Computed values

## monoclinic Zn3Al [C2/m], +1% biaxial strain in the (010) plane
PBEsol results
remark: without LO-TO splitting
ω_max(Γ): 272 cm^-1

## rhombohedral alite (Ca3SiO5), -1.2% biaxial strain in the (10-10) plane
PBEsol results
remark: without LO-TO splitting
ω_max(Γ): 960 cm^-1

## trigonal BAl3P3As [P3m1]
r2SCAN results
remark: without LO-TO splitting
ω_max(Γ): 692 cm^-1

## tetragonal Rb2KTeH [P4/mmm]
r2SCAN+D3(BJ)-ATM results
remark: without LO-TO splitting
ω_max(Γ): 722 cm^-1

## trigonal Ti2SiGe3 [P3m1], on the lattice of Sn2SiGe3
PET-MAD-S 1.6 (machine-learned potential) results
remark: without LO-TO splitting
ω_max(Γ): 323 cm^-1

## LuMoO4I [C2/m]
PBEsol results
remark: without LO-TO splitting
ω_max(Γ): 935 cm^-1

## CuAl2-type Ta2Ni, -3% biaxial strain in the (001) plane
HSE06 results
remark: without LO-TO splitting
ω_max(Γ): 339 cm^-1

## tetragonal Cu2ZnGeTe4 [I-42m], -4.5% uniaxial strain along [110]
PBEsol results
remark: without LO-TO splitting
ω_max(Γ): 227 cm^-1